Simulation summary

| Crystal | System | Method | Shortest bond length Mo-Mo [Å] | Longest bond length Mo-Mo [Å] | Bond length Mo-C (to the adsorbate) [Å] |
|---|---|---|---|---|---|
| adsorbate-free Mo (110) facet | surface Mo atom (bonded to 10 Mo, and to C of the adsorbate; 0.1 Å above the adsorbate-free surface's top heavy atom; one of 2 alike) beside intact adsorbed C2H2, coverage 0.89 per nm² | r2SCAN+rVV10 | 2.69 | 3.14 | 2.15 |